Simulation summary

When the CH2C(C)C(C)CHO adsorbate on Ru(0001) is calculated with rev-vdW-DF2 (remark: this method missed its lab check), the E_form (ref. CH4(g), H2O(g), H2(g)) is 6.20 eV.
We ran rev-vdW-DF2 on the CH3C(O)NCH adsorbate on Co(0001) (remark: this method missed its lab check) and found that its formation energy with CH4(g), NH3(g), H2O(g) and H2(g) as reference species is 3.22 eV.